{"compound": "Ca3 S2 Se1", "space_group": "P-3m1, trigonal", "system": "-3.6% biaxial strain in the (10-10) plane", "method": "PET-MAD-S 1.6 (machine-learned potential)", "average lattice thermal conductivity at 300 K [W/m·K]": 11.43, "κ_lat ⊥ c at 300 K [W/m·K]": 11.97, "lattice thermal conductivity parallel to c (300 K) [W/m·K]": 10.36, "orientation-averaged phonon thermal conductivity at 300 K for isotopically pure material [W/m·K]": 12.04}
{"compound": "CsAlC2S6", "space_group": "R-3", "method": "GGA-PBEsol", "E_f [eV per atom]": -0.29}
{"compound": "gamma-Ge3N4", "space_group": "Fd-3m", "system": "at 5 GPa", "method": "B1WC", "theoretical smallest direct gap [eV]": 3.475}
{"compound": "Al5PBi2Sb2", "space_group": "R3m", "system": "+0.8% biaxial strain in the (0001) plane", "method": "HISS", "volume per atom [Å³ per atom]": 28.4}